Computed values

According to r2SCAN, hexagonal Ti2Hf7P in P-6m2, hexagonal has an enthalpy of formation of -0.21 eV atom⁻¹.

At the r2SCAN level, T′-phase CuPr2O4 shows an enthalpy of formation of -2.81 eV atom⁻¹.

At the r2SCAN level, trigonal PdAg2F6 in P-31m, trigonal shows an enthalpy of formation of -1.44 eV atom⁻¹.

At the PBE+U level, tetragonal FeMgO2 in I41/amd, tetragonal shows an enthalpy of formation of -2.21 eV atom⁻¹.

According to r2SCAN, KSi3AsSe5 in P1 has an enthalpy of formation of -0.60 eV atom⁻¹.

According to r2SCAN+U, La2Ni2O5 in C2/c has an enthalpy of formation of -2.55 eV atom⁻¹.

At the r2SCAN+U level, triclinic Fe3SbO12As2 in P1, triclinic shows an enthalpy of formation of -1.51 eV atom⁻¹.

At the r2SCAN level, NaCdSb in P4/nmm shows an enthalpy of formation of -0.43 eV atom⁻¹.

According to r2SCAN, orthorhombic NiNbAs2 in Pnma, orthorhombic (spin-restricted) has an enthalpy of formation of -0.55 eV atom⁻¹.

At the r2SCAN level, K2NaAl(BO3)2 in P-3m1 shows an enthalpy of formation of -2.50 eV atom⁻¹.

At the r2SCAN+U level, tetragonal VFe2O5 in P4122, tetragonal shows an enthalpy of formation of -1.93 eV atom⁻¹.

According to HSE06, tetragonal LiNa2PS4 in I-42m, tetragonal has an enthalpy of formation of -0.99 eV atom⁻¹.